Simulation summary

r²SCAN gives Ba2Fe2O7 (#160) (remark: the magnetic order is undecided) a magnetic moment of 0.00 Bohr magnetons per atom.

r²SCAN predicts that interstitial F in SrGa4O7 (C2/c) has a single-atom fluorine binding energy in the host of 0.77 eV, a change in cell volume induced by one extra fluorine atom of -6.0 Å³ and a change in total magnetization of the cell upon insertion of one F atom of 1 μB.

HSE predicts that Ca2TiO4 (I4/mmm) has a calculated band-gap energy of 3.49 eV.

r²SCAN predicts that Ti3AlB4 (#47) has a volume per atom of 10.2 Å³/atom.

r²SCAN+rVV10 gives rock-salt YN (Fm-3m) an E_form of -2.04 eV/atom. As measured, it has a formation enthalpy of -301 kJ/mol, or -1.56 eV/atom (298 K).

r²SCAN predicts that the (01-11) surface of La2O2Se (P-3m1) has a r2SCAN molecular adsorption energy of H2 of -0.08 eV.

r²SCAN predicts that AgInW2O8 (#13) has an E_form of -1.98 eV/atom.

r²SCAN+rVV10 gives Gd2MoO6 (#15) a modulus of rigidity (G) of 57 GPa and a Young's modulus of 148 GPa.

r²SCAN gives the (110) surface of Cu8In7VSe8S8 (#5) an E_surf of 0.51 J m⁻².

r²SCAN+U predicts that Ca8La8Co7Nb8VO48 (#1) has a magnetic moment of 0.07 Bohr magnetons per atom.

RPBE predicts that YMg8Cu4 (#139) has an adsorption energy of atomic hydrogen at the GGA-RPBE level of -0.535 eV, a *CO adsorption energy ΔE from RPBE of -1.39 eV and a H adsorption energy minus CO adsorption energy (RPBE) of 0.86 eV.

HSE gives keatite (SiO2) (#96) a calculated band-gap energy of 7.57 eV. Experimentally, SiO2 (amorphous, fused silica) has a band gap of 9.0 eV (298 K).